{"formula": "film of trigonal TiS2(0001) on cubic Na2Te(111)", "xc": "r2SCAN+rVV10 with HSE06 band edges", "VBO (TiS2 − Na2Te) [eV]": -0.09, "CBO (TiS2 − Na2Te) [eV]": -2.19}
{"formula": "a-Ta0.9La0.1O1.75N0.44 on top of 4H-SiC", "xc": "DFT (r2SCAN)", "remark": "a learned potential made the glass", "density of the dielectric [g/cm^3]": 7.367, "insulator ε_∞": 4.540}
{"formula": "film of hexagonal InGaO3(11-20) on tetragonal Ba3In2O6(001)", "xc": "r2SCAN+rVV10 with HSE06 band edges", "VBO (InGaO3 − Ba3In2O6) [eV]": 0.16, "CBO (InGaO3 − Ba3In2O6) [eV]": 1.34}
{"formula": "Ge0.125Si0.875/Ge0.375Si0.625 on a (001) Si substrate", "xc": "HSE06 + SOC", "CBO (Ge0.375Si0.625 − Ge0.125Si0.875) [eV]": 0.093, "VBO (Ge0.125Si0.875 − Ge0.375Si0.625) [eV]": -0.259, "calculated energy gap of Ge0.125Si0.875 [eV]": 1.022, "calculated energy gap of Ge0.375Si0.625 [eV]": 0.856}
{"formula": "Fd-3m ZrMo2(110) on Fdd2 Au2O3(010)", "xc": "r2SCAN+rVV10 with HSE06 band edges", "remark": "this method failed a lab check: a barrier's change between two metals on one substrate", "electron Schottky barrier [eV]": 1.63, "hole Schottky barrier [eV]": 0.87}
{"formula": "PtSi(111) with a Mo(110) overlayer", "xc": "r2SCAN+rVV10", "equilibrium interface separation d_eq [Å]": 1.99}
{"formula": "ErBi on α-Ga2O3(0001)", "xc": "DFT (r2SCAN)", "γ_int [J/m^2]": -3.42}
{"formula": "Ni2In on InAlAs2(001)", "xc": "DFT (r2SCAN)", "γ_int [J/m^2]": 0.50}
{"formula": "orthorhombic TiSi(210) on a rhombohedral Al2O3(01-12) substrate", "xc": "r2SCAN+rVV10 with HSE06 band edges", "remark": "this method failed a lab check: a barrier's change between two metals on one substrate", "electron Schottky barrier [eV]": 3.52, "hole Schottky barrier [eV]": 4.67}
{"formula": "amorphous HfMgO3 on Ge7Sn", "xc": "DFT (r2SCAN)", "remark": "a learned potential made the glass; this method failed its lab check", "density of the dielectric [g/cm^3]": 6.857, "insulator ε_∞": 3.622}
{"formula": "cubic TiN(100) on a cubic NbN(100) substrate", "xc": "r2SCAN+rVV10", "work of separation [J/m^2]": 3.48, "minimum atom–atom distance between film and substrate [Å]": 2.12, "work function of TiN minus that of NbN [eV]": -0.28}
{"formula": "As in place of Si at the interface of C54-TiSi2(311) on Si(111)", "case": "0.43×10¹⁴ per cm²", "xc": "DFT (r2SCAN)", "remark": "the contact is strongly strained; an idealized interface; this method failed its lab check", "segregation energy from bulk Si [eV]": -0.72, "energy change on moving the dopant from bulk C54-phase TiSi2 to the interface [eV]": -0.18}
{"formula": "largely disordered NiSc in contact with a-ZrO2", "xc": "DFT (r2SCAN)", "remark": "a learned potential made the glass", "work function Φ of the detached electrode [eV]": 3.129, "work of separation W_sep without relaxation [J/m^2]": 4.479}
{"formula": "cubic RuAl(100) on a triclinic Nb2Se9(001) substrate", "xc": "r2SCAN+rVV10 with HSE06 band edges", "remark": "this method failed a lab check: a barrier's change between two metals on one substrate", "electron Schottky barrier [eV]": 0.92, "hole Schottky barrier [eV]": 0.56}
{"formula": "bixbyite-type In2O3(110) with a Re(0001) overlayer", "xc": "r2SCAN+rVV10", "equilibrium interface separation d_eq [Å]": 1.58}
{"formula": "monoclinic CuAl(001) on a cubic Rh(100) substrate", "xc": "r2SCAN+rVV10", "work of separation [J/m^2]": 4.58, "minimum atom–atom distance between film and substrate [Å]": 2.38, "work function of CuAl minus that of Rh [eV]": -1.22}